Computed values

hydroxylated (0001) surface of α-Al2O3 with a bridging OH density of 15.3 nm⁻², Ti atom (in ClTi; bonded to Cl, and to 3 O of the surface) of the adsorbed product of the step O-H* + (O)2TiCl2* → (O)3TiCl* + HCl (earlier: TiCl4 binds at O-H and loses Cl as HCl, then the grafted group loses Cl as HCl to another O-H), 0.73 nm⁻² coverage by r2SCAN+rVV10 (remark: the product may have lower forms) → d_Ti-Cl 2.27 angstrom, shortest Ti(adsorbate)–O(surface) bond length 1.78 angstrom, maximum bond length r_max(Ti–O_surf) 1.80 angstrom, height z (z = 0 at the top heavy atom of the adsorbate-free surface) 0.7 angstrom